Simulation summary

compound	space group	theory	remark	mean density of states in a window of roughly ±0.4 eV centred on E_F [states/eV per atom]	spin polarisation near the Fermi level [%]	maximum local spin moment [Bohr magnetons]
orthorhombic MnBa₂N₄	Fmmm	N12	doubtful	1.033	6.44	1.287